DFT results

- AuCuPd₇ (space group Cm): r2SCAN average distance between Cu and its 12 nearest neighbours 2.738 Å, average distance between Au and its 12 nearest neighbours 2.771 Å
- Ag₃CuPd₁₀Mo₂ (space group Amm2): r2SCAN average distance between Cu and its 12 nearest neighbours 2.805 Å
- Zn₈Cu₃CoMn₄ (space group Fmmm): PBEsol average distance between Cu and its 12 nearest neighbours 2.604 Å
- Cu2Pd8Pt (space group C2/m): r2SCAN average distance between Cu and its 12 nearest neighbours 2.697 Å